Computed values

Task: estimate the PBE0-D3(BJ) result for gaseous Y(allyl)3.
Answer: magnitude of the dipole moment 0.48 D, energy of the highest-lying occupied molecular orbital -5.71 eV, calculated HOMO–LUMO gap 4.53 eV, zero-point vibrational energy 541.1 kJ mol⁻¹, standard-state entropy at 298 K 472 J/(mol K) and harmonic wavenumber of the strongest infrared band 822 cm⁻¹

Task: estimate the scalar-relativistic r2SCAN result for the Cl–Au pair (neutral atoms, isolated) (lowest-lying state found, taken as positive with the positive pole at Au).
Answer: dipole at 0.3 Å internuclear separation 4.42 D, dipole at 0.35 Å internuclear separation 4.50 D, dipole at 0.4 Å internuclear separation 4.50 D, dipole at 0.45 Å internuclear separation 4.13 D, dipole at 0.5 Å internuclear separation 3.34 D and dipole at 0.6 Å internuclear separation 2.27 D

Q: What does ωB97M-V without VV10//ωB97X-D3(BJ) give for gaseous AuMe(CO) (name: carbonyl(methyl)gold)?
A: The magnitude of the dipole moment is 2.12 D.

Task: estimate the ωB97X-D3(BJ) result for gaseous Ru(CH2CHCHCH2)(PhEt) (PhEt: ethylbenzene).
Answer: permanent electric dipole moment (μ) 2.41 D

Q: What does rev-vdW-DF2 give for gaseous Ga2(C4H7O2)2(Et)4 (C4H7O2 has SMILES CC(=O)C(C)[O-]) (from the crystal with space group P-1, 2 formula units per primitive cell, hypothetical packing copied from the Al analogue, an ordered model of a disordered crystal)?
A: The net dipole moment is 0.00 D, the d_avg(Ga–O) is 2.171 Å and the d_avg(Ga–C) is 1.982 Å.

Q: What does ωB97X-D3(BJ) give for gaseous PtH(SiHCl2)Cl2(CO) (remark: a species has a lower, rearranged form)?
A: The permanent electric dipole moment (μ) is 4.38 D.

Q: What does PBE0-D3(BJ) give for gaseous Al(iBu)3?
A: The magnitude of the dipole moment is 0.19 D, the energy of the highest-lying occupied molecular orbital is -6.90 eV, the calculated HOMO–LUMO gap is 6.52 eV, the zero-point vibrational energy is 953.1 kJ mol⁻¹, the standard-state entropy at 298 K is 572 J/(mol K) and the harmonic wavenumber of the strongest infrared band is 3111 cm⁻¹.

Task: estimate the ωB97M-V without VV10//ωB97X-D3(BJ) result for gaseous GeMe(OMe)2 (name: dimethoxo(methyl)germanium).
Answer: magnitude of the dipole moment 0.99 D

Task: estimate the rev-vdW-DF2 result for gaseous Ga2(C12H18N2O2)(Me)4 (C12H18N2O2 has SMILES CC([O-])=CC(C)=NCCN=C(C)C=C(C)[O-]) (from the crystal with space group P-1, 1 formula unit per primitive cell, hypothetical packing copied from the Al analogue).
Answer: net dipole moment 1.75 D, lowest normal-mode frequency (harmonic) 23 cm⁻¹, d_avg(Ga–O) 1.954 Å, d_avg(Ga–N) 2.018 Å and d_avg(Ga–C) 1.972 Å

Q: What does rev-vdW-DF2 give for gaseous NiC6H5O, the monomer of Ni2(C5H5)2(CO)2 (from the crystal with space group P-1, 4 formula units per primitive cell, an ordered model of a disordered crystal)?
A: The net dipole moment is 1.93 D.

Q: What does PBE0-D3(BJ) give for gaseous Pb(OtBu)4?
A: The magnitude of the dipole moment is 0.03 D, the energy of the highest-lying occupied molecular orbital is -7.41 eV, the calculated HOMO–LUMO gap is 4.85 eV, the zero-point vibrational energy is 1315.2 kJ mol⁻¹, the standard-state entropy at 298 K is 770 J/(mol K) and the harmonic wavenumber of the strongest infrared band is 1208 cm⁻¹.

Task: estimate the ωB97M-V without VV10//ωB97X-D3(BJ) result for gaseous LaCl3(OMe2) (name: trichloro(dimethyl ether)lanthanum).
Answer: magnitude of the dipole moment 4.86 D

Q: What does scalar-relativistic r2SCAN give for the In–Re pair (neutral atoms, isolated) (lowest-lying state found, taken as positive with the positive pole at Re)?
A: The dipole at 0.4 Å internuclear separation is 0.38 D, the dipole at 0.45 Å internuclear separation is 2.33 D, the dipole at 0.5 Å internuclear separation is 1.38 D, the dipole at 0.6 Å internuclear separation is 2.08 D, the dipole at 0.7 Å internuclear separation is 4.27 D and the dipole at 0.8 Å internuclear separation is 4.52 D.

Task: estimate the scalar-relativistic r2SCAN result for the Zn–W pair (neutral atoms, isolated) (lowest-lying state found, taken as positive with the positive pole at W).
Answer: dipole at 0.8 Å internuclear separation 3.43 D, dipole at 0.9 Å internuclear separation 3.46 D, dipole at 1 Å internuclear separation 4.24 D, dipole at 1.1 Å internuclear separation 4.29 D, dipole at 1.2 Å internuclear separation 3.85 D and dipole at 1.3 Å internuclear separation 2.62 D

Q: What does ωB97M-V without VV10//ωB97X-D3(BJ) give for gaseous SnCl3 (name: tin trichloride)?
A: The magnitude of the dipole moment is 2.03 D.

Q: What does PBE0-D3(BJ) give for gaseous ReO3Me?
A: The magnitude of the dipole moment is 3.14 D, the energy of the highest-lying occupied molecular orbital is -9.68 eV, the calculated HOMO–LUMO gap is 6.84 eV, the zero-point vibrational energy is 121.0 kJ mol⁻¹, the standard-state entropy at 298 K is 327 J/(mol K) and the harmonic wavenumber of the strongest infrared band is 1030 cm⁻¹.